First-principles data

formula, system, method, remark, result
AlF3 on the hydroxylated (0001) face of alpha-phase Al2O3 bearing 15.3 bridging OH nm⁻², 0.73 intact molecules per nm², rev-vdW-DF2//r²SCAN+rVV10, "not checked against measurements; counts from the monomer, though the vapour can be largely dimers", adsorption energy (negative if bound) -2.57 eV
CH3CHCH2 adsorbed on Mo(111), -, rev-vdW-DF2, this method missed its lab check, adsorption energy (negative if bound) -1.52 eV; formation energy (against CH4(g) and H2(g)) 1.31 eV
O adsorbed on the clean a-HfO2 surface, surface coverage 0.84 /nm², HSE06-D3//r²SCAN+rVV10, "not checked against measurements; one small patch, and a learned potential made the glass", adsorption energy (negative if bound) -2.61 eV; adsorption energy (against half a free O2 molecule) 0.10 eV
benzaldehyde adsorbed on amorphous SiO2 with 4.1 F per nm², 0.69 intact molecules per nm², r²SCAN+rVV10, "not checked against measurements; one small patch, and a learned potential made the glass; the surface is metastable, as it has a lower form", adsorption energy (negative if bound) -0.82 eV
"adsorbed CF3COOH on hydroxylated anatase-TiO2(001), 4.7 terminal OH/nm²", 0.78 intact molecules per nm², HSE06-D3//r²SCAN+rVV10, not checked against measurements; the real surface's reconstruction is left out, adsorption energy (negative if bound) -0.92 eV
Sn(NMe2)4 adsorbed on bare TiN(100), 0.86 intact molecules per nm², rev-vdW-DF2, "the same calculation in r2SCAN+rVV10 missed its lab check; at best metastable, as a reacted form is lower in r2SCAN+rVV10", adsorption energy (negative if bound) -1.13 eV
N2O on an initially clean (110) surface of InP, 0.68 intact molecules per nm², ωB97M-V//r²SCAN+rVV10, "the same calculation in r2SCAN+rVV10 missed its lab check; at best metastable, as a reacted form is lower in r2SCAN+rVV10", adsorption energy (negative if bound) -0.39 eV
SiCl3F adsorbed on Ru/Si-terminated CsCl-type RuSi(110), -, optB88-vdW//rev-vdW-DF2, the same calculation in rev-vdW-DF2 missed its lab check, "adsorption energy (negative if bound) -0.49 eV; formation energy (against HF(g), SiH4(g), HCl(g) and H2(g)) -4.26 eV"
SiMe2(NMe2)2 adsorbed on β-Si3N4(0001) with 6.0 NH2 and 6.0 NH per nm², 0.67 intact molecules per nm², rev-vdW-DF2//r²SCAN+rVV10, not checked against measurements, adsorption energy (negative if bound) -0.53 eV
Ru(EtCp)2 adsorbed on bare NiAl(110), 1.08 intact molecules per nm², vdW-DF2, the same calculation in r2SCAN+rVV10 missed its lab check, adsorption energy (negative if bound) -0.79 eV
CFCOH on Cu(111), -, RPBE//rev-vdW-DF2, the same calculation in rev-vdW-DF2 missed its lab check, "adsorption energy (negative if bound) -1.83 eV; formation energy (against H2O(g), CH4(g), HF(g) and H2(g)) 5.54 eV"
RuCp2 adsorbed on Ru(0001) precovered with 3.8 NH per nm², periodic surface cell of 1.59 square nanometres, r²SCAN+rVV10//rev-vdW-DF2, the same calculation in rev-vdW-DF2 missed its lab check on clean surfaces, adsorption energy (negative if bound) -0.89 eV
SiH2(NMe2)2 adsorbed on bare Rh(111), "coverage 1.01 per nm², intact", rev-vdW-DF2, "the same calculation in r2SCAN+rVV10 missed its lab check; at best metastable, as a reacted form is lower in r2SCAN+rVV10", adsorption energy (negative if bound) -1.05 eV
HF precursor or reactant on an unpassivated monoclinic WO3(001) surface, 0.92 intact molecules per nm², rev-vdW-DF2//r²SCAN+rVV10, not checked against measurements, adsorption energy (negative if bound) -0.69 eV
EtCOOH adsorbed on bare Co(0001), 1.19 intact molecules per nm², rev-vdW-DF2, the same calculation in r2SCAN+rVV10 missed its lab check, adsorption energy (negative if bound) -0.78 eV
Al(CH3CH(CH2)CH3)3 adsorbed on Al-terminated θ-CuAl2(001) precovered with 21.9 Cu per nm², periodic surface cell of 1.83 square nanometres, optB88-vdW//rev-vdW-DF2, the same calculation in rev-vdW-DF2 missed its lab check on clean surfaces; the layer has a lower arrangement that the search missed; the layer is metastable, adsorption energy (negative if bound) -2.33 eV